crystal, system, functional, remark, result
bare RuAl(110), "surface Ru atom (bonded to 6 Al and 4 Ru, and to 3 C of the adsorbate; 0.4 Å above the adsorbate-free surface's top heavy atom) beside intact adsorbed (2,4-dimethylpentadienyl)(ethylcyclopentadienyl)ruthenium, coverage 1.00 per nm²", r²SCAN ΔSCF on r²SCAN+rVV10 geometries, "its lab check passed, but had no case like this; partly dissociated, with a bond stretched by over 18%", Ru 3d5/2 core-level shift with respect to the substrate line 0.77 eV; Ru 3d5/2 initial-state shift vs. the substrate line 0.70 eV; final-state (screening) contribution to the Ru 3d5/2 binding energy shift from the substrate line 0.07 eV
"bare TiN(111), ending in Ti", "Ru atom (bonded to 3 Ti of the surface) of reacted RuO4 (split into Ru (on Ti) and 4 × O (on Ti)), surface coverage 1.08 nm⁻²", r²SCAN ΔSCF on r²SCAN+rVV10 geometries, not checked against measurements; other products may be lower; less sure for a transition metal in a compound, "XPS chemical shift of Ru 3d5/2 vs. Ru bonded to 4 O in RuO4(g) (adsorbate-free surface work function added) -12.07 eV; ruthenium 3d5/2 chemical shift (initial-state part, relative to ruthenium bonded to 4 O in RuO4 vapour, after adding the work function of the surface without adsorbates) -7.99 eV; final-state (FS) term of the Ru 3d5/2 CLS (ref. Ru bound to 4 O in RuO4 gas, adsorbate-free surface WF added) -4.08 eV"
"hydroxylated m-HfO2(-111) surface with terminal OH, bridging OH and H2O coverages of 2.3, 2.3 and 2.3 nm⁻²", "Ru atom (bonded to 4 O, and to 2 O of the surface) of intact adsorbed RuO4, surface coverage 0.76 nm⁻²", HSE06 ΔSCF on r²SCAN+rVV10 geometries, "not checked against measurements; a bond of the surface opens; less sure, as electrons probably drifted into a level that the hole pulls down; less sure for a transition metal in a compound", ΔBE(Ru 3d5/2) vs. gas-phase RuO4 (reference Ru bonded to 4 O) -3.20 eV
Si(111) slab with every first-layer Si terminated by a single CH3, "Ru atom (in HO2Ru; bonded to H and 2 O, and to C of the surface) of reacted RuO4 (split into HORu (with H from the slab, on C) and 3 × O (on Si)), surface coverage 0.87 nm⁻²", PBEsol ΔSCF on r²SCAN+rVV10 geometries, "not checked against measurements; other products may be lower; less sure, as electrons probably drifted into a level that the hole pulls down; less sure for a transition metal in a compound", ΔBE(Ru 3d5/2) vs. gas-phase RuO4 (reference Ru bonded to 4 O) -9.95 eV
pristine ruthenium (0001) substrate, "surface Ru atom (bonded to 9 Ru, and to 2 C and Ru of the adsorbate; 0.1 Å above the adsorbate-free surface's top heavy atom) beside intact adsorbed (benzene)(1,3-cyclohexadiene)ruthenium, surface coverage 0.99 nm⁻²", RPBE ΔSCF on r²SCAN+rVV10 geometries, "its lab check passed, but had no case like this; partly dissociated, with a bond stretched by over 18%", Ru 3d5/2 core-level shift with respect to the substrate line -0.30 eV
pristine aluminum (111) substrate, "Ru atom (in O3Ru; bonded to 3 O, and to Al of the surface) of reacted RuO4 (split into O3Ru (on Al) and O (on Al)), surface coverage 0.91 nm⁻²", r²SCAN ΔSCF on r²SCAN+rVV10 geometries, not checked against measurements; other products may be lower; less sure for a transition metal in a compound, "XPS chemical shift of Ru 3d5/2 vs. Ru bonded to 4 O in RuO4(g) (adsorbate-free surface work function added) -11.05 eV; ruthenium 3d5/2 chemical shift (initial-state part, relative to ruthenium bonded to 4 O in RuO4 vapour, after adding the work function of the surface without adsorbates) -6.74 eV; final-state (FS) term of the Ru 3d5/2 CLS (ref. Ru bound to 4 O in RuO4 gas, adsorbate-free surface WF added) -4.31 eV"
pristine titanium (0001) substrate, "Ru atom (in O2Ru; bonded to 2 O, and to 2 Ti of the surface) of reacted RuO4 (split into ORu (on Ti) and 3 × O (on Ti)), surface coverage 0.84 nm⁻²", r²SCAN ΔSCF on r²SCAN+rVV10 geometries, not checked against measurements; other products may be lower; less sure for a transition metal in a compound, "XPS chemical shift of Ru 3d5/2 vs. Ru bonded to 4 O in RuO4(g) (adsorbate-free surface work function added) -12.06 eV; ruthenium 3d5/2 chemical shift (initial-state part, relative to ruthenium bonded to 4 O in RuO4 vapour, after adding the work function of the surface without adsorbates) -7.88 eV; final-state (FS) term of the Ru 3d5/2 CLS (ref. Ru bound to 4 O in RuO4 gas, adsorbate-free surface WF added) -4.18 eV"
Ir(111)-(2×2) with 0.25 ML of O in fcc sites, "Ru atom (in C7H9Ru; bonded to 5 C, and to O and 3 Ir of the surface) of the adsorbed product of the step Ru(EtCp)2 → Ru(EtCp)* + EtCp*, surface coverage 0.98 nm⁻²", PBEsol ΔSCF on r²SCAN+rVV10 geometries, not checked against measurements; the product may have lower forms; less sure for a transition metal in a compound, "core-level Ru 3d5/2 binding-energy shift (relative to Ru bonded to 10 C in gaseous Ru(EtCp)2, after adding the adsorbate-free surface's work function) 0.23 eV"